We ran ωB97M-V without VV10//ωB97X-D3(BJ) on gaseous HfCp (name: (cyclopentadienyl)hafnium) and found that its μ is 1.32 D.
When gaseous GaEtCl2 is calculated with PBE0-D3(BJ), the electric dipole moment is 3.14 D, the orbital energy of the HOMO is -8.45 eV, the calculated E_gap (HOMO-LUMO) is 7.27 eV, the ZPE is 177.4 kJ mol⁻¹, the entropy at 298 K and standard pressure is 377 J/(mol K) and the harmonic wavenumber of the strongest infrared band is 427 cm⁻¹.
When gaseous Zn(acac)2(SMe2) (acac: acetylacetonato) is calculated with PBE0-D3(BJ), the electric dipole moment is 2.11 D, the orbital energy of the HOMO is -6.25 eV, the calculated E_gap (HOMO-LUMO) is 5.34 eV, the ZPE is 794.2 kJ mol⁻¹, the entropy at 298 K and standard pressure is 697 J/(mol K) and the harmonic wavenumber of the strongest infrared band is 1657 cm⁻¹.
When an isolated pair of neutral Se and Kr atoms (lowest electronic state found, positive if the Kr end is positive) is calculated with scalar-relativistic r2SCAN, the dipole moment with the atoms 0.7 Å apart is 1.58 D, the dipole moment with the atoms 0.8 Å apart is 1.76 D, the dipole moment with the atoms 0.9 Å apart is 1.92 D, the dipole moment with the atoms 1 Å apart is 2.07 D, the dipole moment with the atoms 1.1 Å apart is 2.23 D and the dipole moment with the atoms 1.2 Å apart is 2.41 D.
When gaseous Fe(tBu-amd)2 (from the crystal with space group Aea2, 2 formula units per primitive cell) is calculated with rev-vdW-DF2, the dipole moment μ is 0.06 D, the lowest harmonic frequency ω_min is 8 cm⁻¹ and the mean Fe-N bond length is 2.000 Å.
When gaseous CoHCl2 (name: dichlorohydridocobalt) is calculated with ωB97M-V without VV10//ωB97X-D3(BJ), the μ is 0.08 D.
When gaseous AlCl3(PMe3) (name: trichloro(trimethylphosphine)aluminium) is calculated with ωB97M-V without VV10//ωB97X-D3(BJ), the μ is 7.46 D.
We ran ωB97X-D3(BJ) on gaseous RhH(OH)Cl(PF3) (remark: a species has a lower, rearranged form) and found that its dipole moment μ is 2.79 D.
We ran ωB97M-V without VV10//ωB97X-D3(BJ) on gaseous GaMe2Cl (name: chlorodimethylgallium) and found that its μ is 2.90 D.
We ran ωB97X-D3(BJ) on gaseous Co(tmeda)ClI (tmeda: tetramethylethylenediamine) and found that its dipole moment μ is 9.30 D.
We ran ωB97X-D3(BJ) on gaseous Ru(OSi(NH2)3)Cp and found that its dipole moment μ is 2.76 D.
We ran PBE0-D3(BJ) on gaseous [GaH2Br]2 and found that its electric dipole moment is 0.24 D, its orbital energy of the HOMO is -8.19 eV, its calculated E_gap (HOMO-LUMO) is 7.13 eV, its ZPE is 81.2 kJ mol⁻¹, its entropy at 298 K and standard pressure is 391 J/(mol K) and its harmonic wavenumber of the strongest infrared band is 696 cm⁻¹.